Simulation summary

orthorhombic yttrium trifluoride (space group Pnma, orthorhombic) / r²SCAN (on a learned potential's structures, which DFT didn't relax again where its forces were small, with any size correction from that potential's own relaxations) / 3D percolation barrier for vacancy-mediated F migration 0.236 eV